1. LaYTl2Te3S (space group Pm): DFT-PBEsol hole mass (harmonic mean over directions) 0.303 m_e, shear modulus (Hill average) 18.18 GPa, Young's modulus (Hill average) 45.10 GPa, highest zone-centre vibration of the computed cell 216.0 cm⁻¹, energy of mixing from LaYTl2S4 and LaYTl2Te4 in the P2/m structure 19.28 meV/atom, Poisson's ratio (Hill average) 0.241
2. orthorhombic CaZnO2 (space group Cmcm): DFT-PBEsol hole mass (harmonic mean over directions) 1.106 m_e
3. tetragonal ordered Mg0.8Hg0.2O (space group I4/m): DFT-PBEsol (remark: doubtful) hole mass (harmonic mean over directions) 1.824 m_e
4. tetragonal LiRbK2OI2 (space group I4mm): rSCAN (remark: doubtful) hole mass (harmonic mean over directions) 1.796 m_e
5. monoclinic Mg2Cd4SeSTe4 (space group Cm): optB86b-vdW hole mass (harmonic mean over directions) 0.215 m_e
6. rhombohedral NaLaHf2O6 (space group R3): MS1 (remark: doubtful) hole mass (harmonic mean over directions) 4.434 m_e
7. tetragonal Li2InAsS4 (space group I-42m): DFT-PBEsol hole mass (harmonic mean over directions) 0.324 m_e, shear modulus (Hill average) 16.06 GPa, Young's modulus (Hill average) 40.44 GPa, elastic constant C11 61.47 GPa, elastic constant C12 26.23 GPa
8. orthorhombic MgGeAsP (space group I212121): DFT-r2SCAN hole mass (harmonic mean over directions) 0.258 m_e, shear modulus (Hill average) 32.40 GPa, Young's modulus (Hill average) 83.52 GPa, highest zone-centre vibration of the computed cell 367.1 cm⁻¹, energy of mixing from MgGeP2 and MgGeAs2 in the I-42d structure 4.712 meV/atom, Poisson's ratio (Hill average) 0.289
9. monoclinic HgIn2Se2Te2 (space group C2): DFT-r2SCAN hole mass (harmonic mean over directions) 0.211 m_e
10. cubic Ca4Te3O (space group Pm-3m): DFT-PBEsol hole mass (harmonic mean over directions) 0.491 m_e, shear modulus (Hill average) 28.65 GPa, Young's modulus (Hill average) 70.84 GPa, highest zone-centre vibration of the computed cell 232.1 cm⁻¹, Poisson's ratio (Hill average) 0.236, longitudinal speed of sound in a polycrystal 4.468 km/s
11. Cd5ZnSe4Te2 (space group Cm): rev-vdW-DF2 (remark: doubtful: the gap is so narrow that the bands may be inverted) hole mass (harmonic mean over directions) 0.124 m_e
12. GaAl4P5 (space group I-4m2): DFT-r2SCAN hole mass (harmonic mean over directions) 0.339 m_e
13. AgInTe2O8 (space group C2/m): DFT-PBEsol (remark: doubtful) hole mass (harmonic mean over directions) 3.524 m_e
14. tetragonal Ba2SrHf2O7 (space group I4/mmm): DFT-r2SCAN (remark: doubtful) hole mass (harmonic mean over directions) 1.583 m_e
15. trigonal MgSnTe2 (space group P3m1): DFT-r2SCAN hole mass (harmonic mean over directions) 0.630 m_e
16. monoclinic CaY4Se7 (space group Cm): mBEEF hole mass (harmonic mean over directions) 0.590 m_e